formula & case & method & stretched Ru-F bond length in the TS geometry (bond breaking) [Å] & ν$_{imag}$ of the transition state (magnitude, slab frozen) [1/cm] & q$_{Bader}$(ads) at the TS [e] & ZPVE correction to the forward barrier height [eV] \\
\hline
the reaction RuF5* → RuF4* + F* on Ru/Si-terminated CsCl-type RuSi(110) precovered with 16.5 Ru per nm² & 0.97 nm² cell & rev-vdW-DF2 & 2.69 & 136 & -1.58 & -0.04 \\